First-principles data

formula; symmetry; method; calculated E_g [eV]
Ag₁₂Zn₁₁In₁₂WSe₃₆; Cm; r2SCAN+rVV10; 0.00